## an interstitial H2 molecule in amorphous Ga-Zn oxide (Ga:Zn = 2:1), mean over sites beside voids
hybrid DFT (HSE06) results
remark: a learned potential made the glass; not checked against measurements
lowest single-jump migration energy E_m of H2 (charge 0): 0.80 eV
lowest elementary-step barrier from H2 to a metal-bound hydrogen atom and a hydroxyl group in the 0 charge state: 0.79 eV